Simulation summary

Q: What does PBEsol give for SnCuLa₃Se₇ [P6₃, hexagonal] ((0001) plane strained biaxially by +2.4%)?
A: The lowest q = 0 optical phonon frequency ν_opt (minus sign if imaginary) is 44.34 cm⁻¹, the ε_∞ (isotropic average) is 9.644 and the long-wavelength index of refraction (isotropic average) is 3.105.

Q: What does HSE06 give for Pd₄PtNiMg₆ [I4/mmm, tetragonal]?
A: The electronic density of states near the Fermi level (within about 0.4 eV) is 0.241 states/eV per atom and the formation energy referenced to the P4/mmm phases of Mg₃PtPd₂ and Mg₃NiPd₂ is -8.770 meV per atom.

Task: estimate the PBEsol result for CsBe4As3 [P4/mmm].
Answer: E_form -0.25 eV/atom

Task: estimate the PBEsol result for MoFe5 [C2/m].
Answer: lowest q = 0 optical phonon frequency ν_opt (minus sign if imaginary) 162.3 cm⁻¹